DFT results

Task: estimate the DFT-PBEsol result for the (100) facet of Au2 Cu1 In1 (I4/mmm, no. 139) (t_film = 4.2 Å).
Answer: work function 4.43 eV

Task: estimate the DFT-r2SCAN result for Co2 Fe1 Ni2 (I4mm, no. 107).
Answer: calculated band gap 0.00 eV

Q: What does PET-OMat-S (machine-learned potential) give for RuFeAl2 (Fm-3m)?
A: The energy of formation is -0.47 eV/atom.

Task: estimate the DFT-PBEsol result for the (110) facet of O7 V2 Y2 (C2/m, no. 12) (t_film = 16.0 Å).
Answer: largest spin moment on one atom 1.059 μB

Task: estimate the DFT-HSE06 result for the (100) facet of Al5 Co2 Ni1 (I4mm, no. 107) (t_film = 7.9 Å).
Answer: work function 4.61 eV

Q: What does PBEsol+DMFT give for the Mn_Cu defect in Cu1 Sb1 Se1 (P213, no. 198) (with 12.5% manganese)?
A: The largest lasting moment of a d shell in the paramagnet is 2.294 μB and the largest instantaneous moment of a d shell is 2.783 μB.

Q: What does GLLB-SC give for ordered CdSiSb1.5As0.5 (C2, no. 5)?
A: The hole mass (harmonic mean over directions) is 0.090 m_e.

Task: estimate the DFT-HSE06 result for the (100) surface of Sr2AuCu (P21/m) (11.5 Å film).
Answer: density of states within about 0.2 eV of the Fermi level 0.402 states/eV per atom